Computed values

[DFT-r2SCAN] ZrCl (Fm3̄m, no. 225), ISPIN = 1: formation energy = -0.40 eV per atom; vs expt.: ZrCl (R-3m): formation enthalpy = -63 kcal/mol (single crystal, 298.15 K)
[r2SCAN+U] spinel Mg₂GeO₄: formation energy = -2.65 eV per atom